DFT results

We ran r2SCAN on Zr₄AlAs (space group I422, No. 97) and found that its volume per atom is 20.2 Å^3/atom. When PuVO₃ (space group Pnma, No. 62) is calculated with r²SCAN+U, the ΔEf is -3.08 eV per atom. We ran PBE on CsFeCrO₄ (space group I-4, No. 82) and found that its calculated density is 3.57 g/cm^3, its signed distance to the hull of all other phases (positive above) is 34 meV atom⁻¹, its cohesive energy is 4.92 eV per atom and its D(EF) is 0.38 per eV per atom. When La₅Pb₃N (space group I4/mcm, No. 140) is calculated with PBE, the calculated density is 7.64 g/cm^3, the signed distance to the hull of all other phases (positive above) is -50 meV atom⁻¹, the cohesive energy is 4.75 eV per atom and the D(EF) is 0.30 per eV per atom. We ran PBE on Rb₂KRhF₆ (space group Fm-3m, No. 225) and found that its calculated density is 3.81 g/cm^3, its signed distance to the hull of all other phases (positive above) is -30 meV atom⁻¹ and its cohesive energy is 3.88 eV per atom. Experimentally, it has a density of 4.01 g/cm³ (elpasolite, powder). When Sn5As2Te8 (space group P-3m1) is calculated with r²SCAN+rVV10, the magnetic moment per atom is 0.00 μB/atom. We ran r²SCAN, from the Fermi surface on HfWRe (space group Cmcm, No. 63) and found that its average unscreened plasma frequency is 3.79 eV. We ran PBE on Ti₅ZnSb₃ (space group P6₃/mcm, No. 193) and found that its magnetic moment per atom is 0.00 μB/atom.